First-principles data

| Compound | System | Theory | Remark | Result |
|---|---|---|---|---|
| amorphous In-Ga-Zn oxide (In:Ga:Zn = 5:1:6) | O atom (of a hydroxyl; neighbours In at 2.16 Å (which has 6 O), Zn at 2.16 Å (5 O), Zn at 2.18 Å (5 O); H at 0.966 Å; 0.97 Å from the defect) at interstitial H (charge +1; as a hydroxyl; nearest metals Zn at 2.6 Å, Zn at 2.6 Å, In at 2.6 Å, Zn at 2.8 Å and Zn at 2.8 Å), 1 eV broadening, energy scale calibrated to ZnO's measured peak | LAK with a full core hole on r2SCAN geometries | not checked against measurements; a learned potential made the glass; includes a lasting rearrangement of the glass | O K-edge absorption intensity at the top of peak 1 of 2 (as a cross section) 1.08 Mb; O K-edge XAS peak cross-section (peak 2 of 2) 0.86 Mb |
| InGaZnO$_{4}$ (amorphous, low density, 4.75 g/cm³) | O atom (neighbours Ga at 1.92 Å (which has 4 O), In at 2.19 Å (5 O), In at 2.23 Å (5 O), Zn at 2.23 Å (4 O); 3.85 Å from the defect) at an O vacancy (charge 0; the missing O was bonded to 2 Ga and 1 Zn; nearest metals Ga at 2.1 Å, Ga at 2.4 Å, Zn at 2.6 Å, In at 3.6 Å and In at 3.6 Å), 1 eV broadening, energy scale calibrated to ZnO's measured peak | r2SCAN with a full core hole | not checked against measurements; a learned potential made the glass | O K-edge absorption intensity at the top of peak 1 of 4 (as a cross section) 1.11 Mb; O K-edge XAS peak cross-section (peak 2 of 4) 0.77 Mb; σ$_{abs}$ at the 3rd of 4 O K-edge peaks 0.74 Mb; photoabsorption cross-section σ at O K-edge peak 4 of 4 0.41 Mb |
| amorphous In$_{2}$O$_{3}$ | O atom (neighbours In at 2.04 Å (which has 5 O), In at 2.06 Å (6 O), In at 2.06 Å (5 O)), defect-free, quenched sample 2, 1 eV broadening, energy scale calibrated to ZnO's measured peak | r2SCAN with a full core hole | not checked against measurements; a learned potential made the glass | O K-edge absorption intensity at the top of peak 1 of 3 (as a cross section) 0.71 Mb; O K-edge XAS peak cross-section (peak 2 of 3) 0.88 Mb; σ$_{abs}$ at the 3rd of 3 O K-edge peaks 0.96 Mb |
| amorphous 1:1:4 indium-gallium-zinc oxide | mean spectrum of 8 random O atoms, defect-free, quenched sample 1, 1 eV broadening, energy scale calibrated to ZnO's measured peak | r2SCAN with half a core hole | not checked against measurements; a learned potential made the glass | absorption cross-section at the only O K-edge peak 0.99 Mb |
| amorphous 1:2:1 indium-gallium-zinc oxide | O atom (neighbours Ga at 1.93 Å (which has 4 O), Ga at 2.02 Å (4 O), Zn at 2.07 Å (5 O), In at 2.30 Å (5 O); 2.9 Å from the defect) at an O vacancy (charge +2; the missing O was bonded to 2 Ga and 1 Zn; nearest metals Zn at 2.2 Å, Ga at 2.3 Å, Ga at 2.6 Å, Zn at 3.3 Å and Zn at 3.5 Å), 1 eV broadening, energy scale calibrated to ZnO's measured peak | r2SCAN with half a core hole | not checked against measurements; a learned potential made the glass | O K-edge absorption intensity at the top of peak 1 of 3 (as a cross section) 1.13 Mb; O K-edge XAS peak cross-section (peak 2 of 3) 0.97 Mb; σ$_{abs}$ at the 3rd of 3 O K-edge peaks 0.89 Mb |
| amorphous 2:2:1 indium-gallium-zinc oxide | O atom (of a hydroxyl; neighbours Zn at 2.00 Å (which has 4 O), In at 2.18 Å (6 O); H at 0.976 Å; 0.98 Å from the defect) at interstitial H (charge +1; as a hydroxyl; nearest metals Zn at 2.4 Å, Zn at 2.4 Å, In at 2.7 Å, In at 3.4 Å and Ga at 3.5 Å), 1 eV broadening, energy scale calibrated to ZnO's measured peak | r2SCAN with a full core hole | not checked against measurements; a learned potential made the glass | O K-edge absorption intensity at the top of peak 1 of 3 (as a cross section) 1.16 Mb; O K-edge XAS peak cross-section (peak 2 of 3) 1.26 Mb; σ$_{abs}$ at the 3rd of 3 O K-edge peaks 0.43 Mb |
| amorphous 4:2:3 indium-gallium-zinc oxide | mean spectrum of 8 random O atoms, defect-free, quenched sample 1, 1 eV broadening, energy scale calibrated to ZnO's measured peak | LAK with a full core hole on r2SCAN geometries | not checked against measurements; a learned potential made the glass | O K-edge absorption intensity at the top of peak 1 of 2 (as a cross section) 0.92 Mb; O K-edge XAS peak cross-section (peak 2 of 2) 0.67 Mb |
| amorphous 1:1:2 indium-gallium-zinc oxide | O atom (neighbours Ga at 1.83 Å (which has 4 O), Zn at 1.94 Å (4 O), Zn at 1.94 Å (5 O)), defect-free, quenched sample 4, 1 eV broadening, energy scale calibrated to ZnO's measured peak | LAK with a full core hole on r2SCAN geometries | not checked against measurements; a learned potential made the glass | O K-edge absorption intensity at the top of peak 1 of 4 (as a cross section) 0.99 Mb; O K-edge XAS peak cross-section (peak 2 of 4) 1.00 Mb; σ$_{abs}$ at the 3rd of 4 O K-edge peaks 0.79 Mb; photoabsorption cross-section σ at O K-edge peak 4 of 4 0.40 Mb |